Calculated properties

Al2As2Ga5N5 (Cm, #8)
functional: PBEsol
electronic density of states near the Fermi level (within about 0.4 eV): 0.086 states/eV per atom

MnNi3S4 (P-43m, #215), Sb_Mn, on 1 of 4 sublattice sites
functional: r2SCAN
electronic density of states near the Fermi level (within about 0.4 eV): 0.702 states/eV per atom

YGa3Al2 (P-3m1), neutral Ga vacancy (10-fold site), 36-atom cell
functional: r2SCAN
remark: doubtful
electronic density of states near the Fermi level (within about 0.4 eV): 0.357 states/eV per atom

CaMnP2Rh (I-4m2, #119), neutral O_i, 25-atom simulation cell
functional: PBEsol
electronic density of states near the Fermi level (within about 0.4 eV): 0.482 states/eV per atom

BaPdRhGe2 (I-4m2), In substituting for Pd, 1 in 5
functional: HSE06
electronic density of states near the Fermi level (within about 0.4 eV): 0.472 states/eV per atom

PbSi3 (P-4m2, #115), Al_Pb, on 1 of 8 sublattice sites
functional: LAK
electronic density of states near the Fermi level (within about 0.4 eV): 0.193 states/eV per atom

CsCl-type CoFe, Ti_Co, on 1 of 16 sublattice sites
functional: LDA
remark: doubtful
electronic density of states near the Fermi level (within about 0.4 eV): 1.077 states/eV per atom
spin polarisation near the Fermi level: -63.99 %
total magnetization of the cell: 64.4 μB
maximum site-projected spin moment: 2.514 μB

Mg4Rh5Zn (P4/mmm)
functional: r2SCAN+SOC
electronic density of states near the Fermi level (within about 0.4 eV): 0.678 states/eV per atom

GaN3Y4 (P6_3/mmc, #194)
functional: HISS
electronic density of states near the Fermi level (within about 0.4 eV): 0.189 states/eV per atom

CGe5Si2 (Cmm2, #35), B_C, on 1 of 4 sublattice sites
functional: PBEsol
remark: doubtful
electronic density of states near the Fermi level (within about 0.4 eV): 0.219 states/eV per atom

CHfSZr (P-6m2, #187), Ge_C, on 1 of 8 sublattice sites
functional: r2SCAN
electronic density of states near the Fermi level (within about 0.4 eV): 0.231 states/eV per atom

Al2C3Ti5 (R-3m, #166), Si_Al, on 1 of 8 sublattice sites
functional: HSE06
electronic density of states near the Fermi level (within about 0.4 eV): 0.243 states/eV per atom

GeSi (R3, #146), neutral V_Si (next to 2 Ge and 2 Si), 32-atom simulation cell
functional: PBEsol
electronic density of states near the Fermi level (within about 0.4 eV): 0.205 states/eV per atom

AlIr2SrTa (I-4m2, #119)
functional: r2SCAN
electronic density of states near the Fermi level (within about 0.4 eV): 0.688 states/eV per atom

CaPd7 (Fm-3m, #225), neutral V_Pd (next to 2 Ca and 10 Pd), 32-atom simulation cell
functional: optB86b-vdW
electronic density of states near the Fermi level (within about 0.4 eV): 1.157 states/eV per atom

CoNi6Sb (P4/mmm, #123), neutral V_Ni (next to 8 Ni and 4 Sb), 32-atom simulation cell
functional: PBEsol
electronic density of states near the Fermi level (within about 0.4 eV): 1.184 states/eV per atom
spin polarisation near the Fermi level: -54.58 %
total magnetization of the cell: 16.24 μB
maximum site-projected spin moment: 1.842 μB

Hf3PTe3 (P2_1/m, #11)
functional: HSE12s
electronic density of states near the Fermi level (within about 0.4 eV): 0.298 states/eV per atom

Hf2NbS10Zr2 (P-3m1, #164), neutral V_Zr, 45-atom simulation cell
functional: LDA
remark: doubtful: the cells may differ in a second way, such as a distortion that only some of them made, so their differences needn't come from the stated change
electronic density of states near the Fermi level (within about 0.4 eV): 0.158 states/eV per atom

Co3GeY2 (P6_3/mmc, #194)
functional: r2SCAN
electronic density of states near the Fermi level (within about 0.4 eV): 1.130 states/eV per atom

Ni3O8 (R-3, #148)
functional: PBEsol
remark: not the ground state
electronic density of states near the Fermi level (within about 0.4 eV): 0.465 states/eV per atom
spin polarisation near the Fermi level: 18.68 %
maximum site-projected spin moment: 0.947 μB

Ag4GaMg4Zn7 (C2, #5), dopants far apart
functional: HISS
electronic density of states near the Fermi level (within about 0.4 eV): 0.240 states/eV per atom

Ta4NbV3W4Mo4 (Amm2)
functional: PBEsol
electronic density of states near the Fermi level (within about 0.4 eV): 0.755 states/eV per atom
enthalpy of mixing ΔH_mix from the Cmmm end members TaNbWMo and TaVWMo: 6.632 meV atom⁻¹

GeTaY (P4/nmm, #129), Sb_Ge, on 1 of 8 sublattice sites
functional: rev-vdW-DF2
electronic density of states near the Fermi level (within about 0.4 eV): 0.750 states/eV per atom

In5As2Sb3 (C2/m), neutral O interstitial, 30-atom cell
functional: r2SCAN
electronic density of states near the Fermi level (within about 0.4 eV): 0.427 states/eV per atom